Computed values

According to ωB97M-V/SMD//B3LYP-D4, SiF₃-CH₂SiH₃ Si-C bond oxidation by the anion HO₂⁻ in aqueous solution, cluster model of SiC or SiCO (3 additional explicit water molecules, 1 M etchant, stepwise oxidation) (remark: this method missed its lab check; probably too high, as this functional overestimates saddles with a long O-O bond) has an electronic energy of the third transition state relative to the separated reactants (C-O forms, Si-C breaks, O-O breaks and H transfer) of 10.4 kJ/mol.
According to ωB97M-V/SMD//B3LYP-D4, the oxidative attack of aqueous H₂O₂, accompanied by the H₃O⁺ ion, on the In–As bond of the In(OH)₂(H₂O)-AsH₂ cluster representing InAs (+3 explicit H2O, [preassociated etchant] = 1 M, stepwise oxidation) (remark: this method missed its lab check; the vibrations don't confirm a saddle; includes the metal's uptake of water; the metal may hold too few waters) has an electronic energy of the third transition state (In–As bond breaking) with respect to the separated reactants of -375.4 kJ/mol.